Crystal	Space group	Case	Method	Remark	Result
Cl diffusion along the Σ17 (410)[001] symmetric tilt grain boundary in fcc Cu	-	-	DFT-r2SCAN	this method missed its lab check	segregation energy referenced to the solute's lowest-energy site in bulk Cu (negative values favor segregation) -1.62 eV
reaction Al(CH3CH(CH2)CH3)3* → Al(CH3CH(CH2)CH3)2* + CH3CH(CH2)CH3* on Al-terminated θ-CuAl2(001) precovered with 5.5 I per nm²	-	1.83 nm² surface supercell	rev-vdW-DF2	this method missed its lab check on clean surfaces' barriers; it may split as it lands; the surface itself rearranges; the layer rearranges into a higher form than its reference, and a lower one may exist; the search may have missed a lower arrangement of the layer; only an estimate, as no saddle converged	energy barrier for the surface reaction from the adsorbed initial state 0.81 eV
single Cd atom on freestanding monolayer 1H-WSe2 with one W and three adjacent Se atoms removed from the upper face	-	-	r2SCAN+rVV10	not checked against measurements; leaving the opening costs more	activation energy for passing through the sheet from above, starting from the landing site 0.43 eV; penetration barrier from below, relative to the landing site 0.29 eV
amorphous HfF4	-	ligand transfer F* + SOCl2 → Cl* + SOFCl, which hands Cl to a top Hf atom (originally bonded to 6 F), surface unit cell of 1.39 nm²	ωB97M-V//r2SCAN+rVV10	r2SCAN+rVV10 missed its lab check on barriers; a lower path may exist; one site of one small amorphous model; the barrier may be largely the molecule's release from another site	activation barrier relative to the adsorbed state 0.83 eV; relative energy of the transition state, with the separated reactants as zero -0.23 eV; reverse reaction barrier with the products still adsorbed 0.19 eV; overall barrier including desorption (largest rise from any state to a later one) 1.08 eV
bixbyite In2O3	-	F_O–Zn_In pair, minimum-energy configuration at every charge state	DFT-HSE06	not checked against measurements	relaxation volume ΔV_rel of the 0 charge state -2.1 Å^3; minimum dE_f/dε over defect orientations for biaxial tensile strain in the (001) plane, charge state 0 14 meV/%; (dE_f/dε_∥)_max over orientations, (001) biaxial strain, tension positive, q = 0 32 meV/%; minimum ∂E_form/∂ε over orientations, uniaxial tension along [110] with lateral relaxation, charge state 0 -5 meV/%; highest slope of formation energy vs. tensile strain among defect orientations, uniaxial stress along [110], charge 0 23 meV/%
ferroelectric o-phase (Pca21) Hf0.5Zr0.5O2 (001) layer between two grounded N-terminated TiN (111) contacts	-	N = 8 cation planes, ordered alloy, strained rock-salt TiN fitted to the film, atomically sharp single-domain model, polarization referenced to cubic fluorite, 1/2 O removed for every outermost cation at the top interface, polarization directed away from the top interface	TASK on r2SCAN+rVV10 geometries	the same calculation in HSE06 missed its lab check	electron barrier Φ_e at the interface with negative bound polarization charge 2.85 eV; Schottky barrier for electrons Φ_Bn (P toward the contact) 4.83 eV; hole barrier height for polarization directed away from the interface 2.56 eV; hole barrier Φ_h at the interface with positive bound polarization charge 0.58 eV
LiF(100) surface	-	ligand transfer F* + Ga(NMe2)3 → NMe2* + GaF(NMe2)2, which hands NMe2 to a top Li atom (originally bonded to 5 F), surface unit cell of 1.18 nm²	rev-vdW-DF2//r2SCAN+rVV10	r2SCAN+rVV10 missed its lab check on barriers; a lower path may exist; no saddle was found; the product has a lower form	activation barrier relative to the adsorbed state 3.76 eV
MoSi2	I4/mmm	P_i, in equilibrium with PH3 and H2 at 1 bar each, compound phases excluded	PBEsol on rescaled r2SCAN geometries	not checked against measurements	base-10 logarithm of the solid solubility of phosphorus at 100 °C in atoms per matrix atom -70.6; base-10 logarithm of the solid solubility of phosphorus at 400 °C in atoms per matrix atom -38.8; base-10 logarithm of the solid solubility of phosphorus at 800 °C in atoms per matrix atom -23.9
the second transition state in the aqueous cleavage of the Si-Si bond of Si(OH)3-Si(SiH3)(GeH3)2 (a cluster model of SiGe) by HF2⁻	-	3 further explicit waters, etchant at 1 mol/L, associative path; at this point: Si-Si breaks	ωB97M-V/SMD//B3LYP-D4	-	Wiberg bond index (WBI) for the Si-Si bond to the departing group 0.46; net atomic charge of the silicon centre from intrinsic atomic orbitals 1.79 e; IAO charge on the leaving Si -0.37 e
VN	P-6m2	vacancy-assisted Rh migration, at a V lattice site with a paired V vacancy, rich limits bounded by the pure elements or by spontaneously forming vacancies, no competing compounds included	RPBE on r2SCAN geometries	the same calculation in r2SCAN missed its lab check; diffusion in real samples may be far faster	activation energy of diffusion with equilibrium vacancies, V-rich 6.15 eV; activation energy of diffusion with equilibrium vacancies, N-rich 4.20 eV
amorphous Ga-Zn-O with Ga:Zn = 2:1	-	O atom (bonded to 3 Ga; 2.47 Å from the defect) at an O vacancy with one H 2.0 Å away (charge -1; as H on metal; the missing O was bonded to 2 Ga and 2 Zn; the metals nearest to the vacant site are Ga at 1.5 Å, Zn at 1.6 Å, Ga at 2.0 Å, Zn at 2.7 Å and Zn at 2.8 Å)	DFT-r2SCAN	not checked against measurements; a learned potential made the glass; metals trap two of the electrons; without the cell's charged background, about 0.2 eV higher per unit of positive charge; with the core hole its sign may differ	O 1s binding energy shift without final-state effects, relative to the O average in the defect-free film 0.30 eV; O 1s BE shift (initial state only, same atom, defective minus pristine) -0.23 eV
β-Ga2O3	-	Br_O, at the O site with 3 Ga neighbors (average distance 1.91 Å), spin moment 1 μB in the +2 charge state and 0 μB in the +1 charge state	DD-r2SCAN	one charge is never the lowest (negative U)	ΔQ in the one-dimensional configuration coordinate diagram (+2/+1) 3.18 amu^½ Å; largest shift in atomic position between the relaxed +2 and +1 charge states 0.21 Å
Si (Fd-3m) substitutionally doped with 1.5×10²¹ cm⁻³ Se (3.12 at.%)	-	periodically doped with neutral impurities, r2SCAN cell parameters from before doping, excluding SOC	LAK on r2SCAN geometries	not checked against measurements; its carriers are neither clearly free nor bound	calculated in-gap impurity band centroid above the valence band edge 1.19 eV; calculated energy of the in-gap impurity band bottom with respect to the valence band edge 0.65 eV; calculated energy above the VBM of the top of the impurity band in the bandgap 1.41 eV; filling fraction of the dopant-induced band in the gap 97 %; Se character of the in-gap impurity band 15 %; degree of localisation of the in-gap impurity band on the atoms neighbouring Se 39 %
reaction AlCpCl2* → AlCpCl* + Cl* on Al/Cu-terminated η2-CuAl(001) (axes b < c < a)	-	-	harmonic transition-state theory on r2SCAN+rVV10//rev-vdW-DF2	the same calculation in rev-vdW-DF2 missed its lab check on barriers	log10(k_1/s⁻¹), forward step, T = 200 °C 9.5; log10(k_1/s⁻¹), forward step, T = 300 °C 10.3; log10(k_1/s⁻¹), forward step, T = 400 °C 10.7; log10 k_b (s⁻¹ per site, unit coverages) at 300 °C 12.9; log10 of the fraction of gas-phase collisions with the surface that lead to reaction at 300 °C 0.0
Zn at the Σ3(110) twist GB in bcc Mo	-	on Mo sites, solute coverage 4.75 atoms/nm²	LAK + Landauer transport	the same calculation in r2SCAN missed its lab check on pure metals' clean boundaries; may not be converged	ΔRA relative to the clean boundary 0.334 fΩ m²; RA 1.13 fΩ m²; average probability of electron reflection 55.6 %; Landauer conductance per unit area 0.4937 ×10¹⁵ S/m²
W_i in amorphous Si3N4	-	for q = +1, averaged over cells with only the lowest-energy site of each counted	DFT-r2SCAN	a learned potential made the glass; the guest binds to a flaw of the glass in some cells	Bader effective charge of W, positive for electron loss 1.16 e; total magnetisation 1 μ_B